tetragonal Mo4Ta2NbHf [#123]
functional: rSCAN
remark: doubtful: it includes the strain energy of another functional's geometry
formation energy per atom: -0.12 eV/atom

PbZnTe2 [R-3m]
functional: DFT (PBE)
remark: doubtful: it includes the strain energy of another functional's geometry
formation energy per atom: -0.25 eV/atom

YAlO3 [R-3]
functional: SevenNet-0 (machine-learned potential)
formation energy per atom: -3.20 eV/atom
observed: YAlO3 (perovskite, Pnma): formation enthalpy -1813.4 kJ/mol (298 K)

trigonal Al4TeSe2S [#156]
functional: PBE+D3(BJ)
formation energy per atom: -0.59 eV/atom

monoclinic InSc4N5 [#12]
functional: r²SCAN+rVV10
formation energy per atom: -1.80 eV/atom

hexagonal HgGeS2 [#187]
functional: PET-OMAD-S (machine-learned potential)
remark: doubtful: it includes the strain energy of another functional's geometry
formation energy per atom: 0.00 eV/atom

hexagonal GaBN2 [#187]
functional: DFT (LDA)
formation energy per atom: -0.12 eV/atom

Ca2TiPbO6 [Amm2]
functional: DFT (PBE)
formation energy per atom: -2.31 eV/atom

monoclinic WGeSi [#8]
functional: DFT (PBE)
remark: doubtful: it includes the strain energy of another functional's geometry
formation energy per atom: -0.10 eV/atom

tetragonal TiSnPb2O6 [#123]
functional: DFT (PBE)
formation energy per atom: -1.82 eV/atom

zinc blende gallium bismuthide [#216]
functional: DFT (PBE)
formation energy per atom: -0.01 eV/atom

orthorhombic GaB3N2P2 [#38]
functional: PET-OMat-S (machine-learned potential)
formation energy per atom: -0.06 eV/atom

SnNbS2Se2 [P3m1]
functional: rev-vdW-DF2
remark: doubtful: it includes the strain energy of another functional's geometry
formation energy per atom: -0.56 eV/atom

BaHfFe2Si2 [P4mm]
functional: DFT (PBE)
formation energy per atom: -0.36 eV/atom

monoclinic W2CdMgO8 [#3]
functional: DFT (PBE)
formation energy per atom: -2.13 eV/atom

monoclinic MoW2Si6 [#12]
functional: DFT (PBEsol)
formation energy per atom: -0.49 eV/atom

trigonal ZnCd2Cl6 [#164]
functional: PET-MAD-S 1.6+D3(BJ) (machine-learned potential)
formation energy per atom: -1.40 eV/atom

monoclinic V3FeHgO10 [#12]
functional: PBE+U
formation energy per atom: -1.89 eV/atom

hexagonal NbCrC2 [#187]
functional: DFT (PBE)
formation energy per atom: -0.05 eV/atom

Hg2AsBr [R3m]
functional: SevenNet-0 (machine-learned potential)
remark: doubtful: it includes the strain energy of another functional's geometry
formation energy per atom: -0.20 eV/atom

hexagonal CuNa2SbO4 [#187]
functional: revPBE
formation energy per atom: -0.92 eV/atom

rhombohedral GaScY2N4 [#160]
functional: DFT (PBEsol)
formation energy per atom: -1.39 eV/atom

orthorhombic Al2AgKF8 [#65]
functional: DFT (PBEsol)
formation energy per atom: -2.99 eV/atom

Mg3SeTe2 [P3m1]
functional: PET-OMAD-S (machine-learned potential)
formation energy per atom: -0.94 eV/atom